Simulation summary

KTa3O12Te2 (space group Pbcm); HSE06; computed least direct gap: 4.50 eV; computed band gap with spin-orbit coupling: 4.33 eV; computed least direct gap with spin-orbit coupling: 4.49 eV
Al2RuTi (space group F-43m); HSE06; computed least direct gap: 0.86 eV; computed band gap with spin-orbit coupling: 0.85 eV
V2SnO7 (space group Pa-3); HSE06; computed least direct gap: 4.28 eV; computed band gap with spin-orbit coupling: 4.27 eV; computed least direct gap with spin-orbit coupling: 4.27 eV
Ba3ZnNp2O9 (space group P-3m1); HSE06; computed least direct gap: 2.69 eV
NiMg2SbO6 (space group P2_1/m); HSE06; computed least direct gap: 1.69 eV
VAgK2Cl6 (space group I4/m); HSE06; computed least direct gap: 2.90 eV
RuCsCl6 (space group R-3m); HSE06; computed least direct gap: 1.68 eV
SnK8Sb4 (space group Fd-3m); HSE06; computed least direct gap: 0.86 eV; computed band gap with spin-orbit coupling: 0.67 eV; computed least direct gap with spin-orbit coupling: 0.68 eV
ThCeN2Te (space group I4mm); HSE06; computed least direct gap: 1.67 eV; computed band gap with spin-orbit coupling: 1.26 eV; computed least direct gap with spin-orbit coupling: 1.30 eV
CrRuF6 (space group R-3); HSE06; computed least direct gap: 2.77 eV
CuNb2O6 (space group C2); HSE06; computed least direct gap: 3.20 eV
TlOsS2O8 (space group C2/m); r2SCAN; computed least direct gap: 0.84 eV; computed band gap with spin-orbit coupling: 0.81 eV